Simulation summary

When BaMgZn2 in R3m is calculated with PET-OMat-S (machine-learned potential), the cell volume per atom is 28.2 Å^3/atom.
When Zr4RhCu in Cmmm is calculated with PBEsol, the E_form is -0.35 eV atom⁻¹.
When Cr2Ti3O8 in C2/m is calculated with r2SCAN (remark: doubtful: the cells may be in different spin or electronic states, so their differences needn't come from the stated change), the largest local magnetic moment (spin contribution) is 2.787 Bohr magnetons.
We ran HSE06 on Cs4IrS4 in C2/m (uniaxial ε_[100] = +3%, ε⊥ = 0) (remark: not the ground state) and found that its calculated electronic band gap is 0.89 eV.
We ran r²SCAN+rVV10 on TiVS3Se in Pm and found that its E_form is -1.27 eV atom⁻¹.
We ran SevenNet-l3i5 (machine-learned potential) on HfNiSi3 in P2/m (-0.8% (100) biaxial strain) and found that its cell volume per atom is 14.7 Å^3/atom.
We ran PET-OMat-S (machine-learned potential) on MgAgAs-type ErPtSb and found that its cell volume per atom is 23.7 Å^3/atom.
When MgSc2GeO6 in R3 is calculated with HSE06 (remark: doubtful), the directionally averaged hole effective mass (harmonic mean) is 2.242 mₑ.